First-principles data

Calculations on LaPd6Sn (P4/mmm) with DFT (r2SCAN) yield a formation energy per atom of -0.64 eV/atom.

With r2SCAN+rVV10, we obtain for PdAgBi (P63/mmc) a formation energy per atom of -0.09 eV/atom.

With DFT (r2SCAN), we obtain for ScCo16Si15 (R3) a formation energy per atom of -0.45 eV/atom.

Calculations on Fe26Pt3 (I4/mmm) with DFT (r2SCAN) yield a formation energy per atom of -0.03 eV/atom.

With DFT (r2SCAN), we obtain for Ca2Ir2Al (C2/c) a formation energy per atom of -0.68 eV/atom.

Calculations on Cs3InO3 (P-1) with hybrid DFT (HSE06) yield a formation energy per atom of -1.32 eV/atom.

With r2SCANh, we obtain for LiPbCu15Zn7Sn8S32 (P1) a formation energy per atom of -0.60 eV/atom.

Calculations on Ba7PtTi32O72 (Amm2) with DFT (r2SCAN) yield a formation energy per atom of -3.32 eV/atom.

Calculations on Ba2Sc8Mg7Zr16C19 (P3m1) with DFT (r2SCAN) yield a formation energy per atom of -0.71 eV/atom.

Calculations on CrCoPt6 (Fm-3m) with DFT (r2SCAN) yield a formation energy per atom of -0.23 eV/atom.

Calculations on TcAs2 (Pnnm) with optB88-vdW yield a formation energy per atom of -0.16 eV/atom.

Calculations on W7ReSi4 (P4mm) with DFT (r2SCAN) yield a formation energy per atom of -0.16 eV/atom.

Calculations on Ta3Nb (Fm-3m) with r2SCAN+rVV10 yield a formation energy per atom of 0.00 eV/atom.

Calculations on NbCuAg (P-6m2) with DFT (r2SCAN) yield a formation energy per atom of 0.18 eV/atom.

Calculations on Ca5Ag12CdTe12 (P-1) with HSEsol yield a formation energy per atom of -0.72 eV/atom.

With DFT (r2SCAN), we obtain for Tl2HfO3 (Cmc2_1) a formation energy per atom of -2.11 eV/atom.